crystal; space group; functional; remark; result
Cd2SiTe4; I-42m; r2SCAN+rVV10; -; cell volume per atom 33.9 Å³/atom
MgSr2P2; Cmc2_1; r2SCAN+rVV10; -; calculated energy band gap 1.61 eV
Cu2SiSe3; Cc; r2SCAN meta-GGA; -; E_f -0.35 eV atom⁻¹
PdTiGe; F-43m; HSE06 hybrid DFT; -; calculated energy band gap 0.97 eV
SrMg(CO3)2; R-3; HSE06 hybrid DFT; -; calculated direct gap E_g^dir 7.27 eV
tetralithium pyrophosphate; P-1; HSE06 hybrid DFT; -; magnetic moment 0.00 μB per atom
Ba2NdCu3O6; P4/mmm; r2SCAN meta-GGA; 4f moments left out; magnetic moment 0.00 μB per atom
Ir7Sc4Ge6(111) surface; Im-3m; r2SCAN meta-GGA; -; surface energy 1.84 J/m²
CaBiVO5; Pbca; r2SCAN+U; -; bulk modulus 76 GPa
Cr2BaO4; Pmmn; HSE06 hybrid DFT; -; magnetic moment 0.00 μB per atom
silicon monotelluride; Cmc2_1; derived from diffusion Monte Carlo on cohesion (with LDA's fixed nodes) and from the RPA on formation and cohesion (on r2SCAN's orbitals); -; amount by which the random phase approximation underestimates the cohesive energy 0.19 eV atom⁻¹
beta-magnesium diphosphate; -; r2SCAN meta-GGA; -; magnetic moment 0.00 μB per atom